## RuF4 adsorbed on Al-terminated RuAl(100) precovered with 11.2 F per nm², 1.07 nm² cell
rev-vdW-DF2 results
remark: the surface itself rearranges; the layer rearranges into a higher form than its reference, and a lower one may exist
shortest Ru–Al bond length between adsorbate and surface: 2.62 Å
minimum Ru-Ru bond length between adsorbate and surface: 2.92 Å
shortest F–Al bond length between adsorbate and surface: 1.78 Å
longest intra-adsorbate Ru-F bond length: 2.07 Å